{"compound": "PdSSe", "space_group": "Pca2₁, orthorhombic", "system": "(100) slab, 5.8 Å thick film", "method": "GGA-PBEsol", "mean distance to the nearest neighbour [Å]": 2.279, "distance between the film's outermost nuclei [Å]": 4.570, "shortest distance between two atoms [Å]": 2.277}